DFT results

Compound & Case & Theory & Remark & Result \\
\hline
SiH₂Cl(ads) on Mo(321) & - & rev-vdW-DF2 & some starts fell apart, so it may be short-lived & net Bader charge on the adsorbate -0.72 e; work function change on adsorption (one adsorbate per 1.11 nm²) 0.28 eV; highest harmonic wavenumber of the adsorbate 1411 cm-1 \\
cyclo[CCCH2CH2CCHCH2CH] adsorbed on Rh(211) & - & rev-vdW-DF2 & - & net Bader charge on the adsorbate -0.52 e; work function change on adsorption (one adsorbate per 1.07 nm²) -0.77 eV; highest harmonic wavenumber of the adsorbate 3023 cm-1 \\
Ta(NtBu)(NEt2)3 adsorbed on bare C54-TiSi2(001) & coverage 0.64 per nm², intact & r2SCAN+rVV10 & partly dissociated, with a bond stretched by over 18%; the thin slab distorts; the surface is metastable, as it has a lower form; at best metastable, as a reacted form is lower in r2SCAN+rVV10; a bond of the surface opens & net Bader charge on the adsorbate -0.41 e; work function change on adsorption -0.73 eV \\
CN on the (101) face of low-cristobalite SiO₂ bearing 4.9 single silanol groups per nm² & non-dissociative adsorption, θ = 0.61 nm⁻² & r2SCAN+rVV10 & at best metastable, as a reacted form is lower in r2SCAN+rVV10 & net Bader charge on the adsorbate -0.18 e; vacuum level shift on adsorption 0.19 eV; magnitude of the adsorbate's Hirshfeld spin moment 0.72 μB \\
SiH₃ adsorbate on the Si/Ti-terminated Ti₅Si₃(0001) facet & - & rev-vdW-DF2 & the program warned about an electronic state & net Bader charge on the adsorbate -0.71 e; work function change on adsorption (one adsorbate per 1.44 nm²) 0.02 eV; highest harmonic wavenumber of the adsorbate 2110 cm-1 \\
HCl adsorbed on W(110), with half a layer of O in threefold hollows (2×1) & coverage 0.88 per nm², intact & r2SCAN+rVV10 & at best metastable, as a reacted form is lower in r2SCAN+rVV10 & net Bader charge on the adsorbate 0.02 e; work function change on adsorption -0.10 eV \\
SiH3 adsorbed on hydroxylated monoclinic ZrO2(-111), with 4.5 bridging OH per nm² & coverage 0.75 per nm², intact & r2SCAN+rVV10 & a bond of the surface opens & net Bader charge on the adsorbate 0.62 e; vacuum level shift on adsorption 0.21 eV; magnitude of the adsorbate's Hirshfeld spin moment 0.27 μB \\
H₂O on C-type (bixbyite) Y₂O₃(111) after fluorination to 9.3 F per square nanometre & non-dissociative adsorption, θ = 0.52 nm⁻² & r2SCAN+rVV10 & one of several forms of this termination & net Bader charge on the adsorbate 0.01 e; vacuum level shift on adsorption 0.00 eV \\
Hf(N(CH₃)₂)(NH₃)(ads) on HfN(100) terminated by a mixed Hf/N layer & - & rev-vdW-DF2 & the program warned about an electronic state & net Bader charge on the adsorbate 0.08 e; work function change on adsorption (one adsorbate per 1.03 nm²) -0.78 eV; highest harmonic wavenumber of the adsorbate 3370 cm-1 \\
AlMeCl2 adsorbed on bare Cu(111) & non-dissociative adsorption, θ = 1.14 nm⁻² & r2SCAN+rVV10 & - & net Bader charge on the adsorbate 0.05 e; work function change on adsorption 0.05 eV \\
(benzene)(1,3-cyclohexadiene)ruthenium adsorbed on bare TiN(100) & non-dissociative adsorption, θ = 0.86 nm⁻² & r2SCAN+rVV10 & partly dissociated, with a bond stretched by over 18% & net Bader charge on the adsorbate -0.69 e; work function change on adsorption 0.19 eV \\
CH₃C(C)CH₂ adsorbate on the Al/Ni-terminated NiAl(110) facet & - & rev-vdW-DF2 & - & net Bader charge on the adsorbate -1.34 e; work function change on adsorption (one adsorbate per 0.94 nm²) -0.68 eV; highest harmonic wavenumber of the adsorbate 3061 cm-1 \\